Calculated properties

At the DFT (r2SCAN) level, Mn3Co4Ga5 in P2/m, No. 10 shows a magnetic moment of 1.25 μB per atom.